First-principles data

transition-state theory on rev-vdW-DF2//r2SCAN+rVV10 predicts that the reaction O-H* + Hf(NMe2)4 → O-Hf(NMe2)3* + HNMe2 (Hf(NMe2)4 = tetrakis(dimethylamido)hafnium) at a full inhibitor layer of (dimethylamino)dimethyl(3,3,3-trifluoropropyl)silane (bound by SiMe2(C2H4CF3)(NMe2) + H* → SiC5H10F3* + C2H7N; 1.7 per nm²), less one molecule per cell, on amorphous HfO2 with 6.7 OH per 100 Å² of surface (supercell area 1.19 nm², p_gas = 10 Pa) (remark: not checked against measurements; from a constrained structure, not a true saddle; one patch of a glass that a learned potential made; the true top may be higher; with estimated vibrations) has a log10(k/s⁻¹) from the adsorbed state at 250 °C of 9.4 and a log10 of the reaction probability per surface collision at 250 °C of -4.8.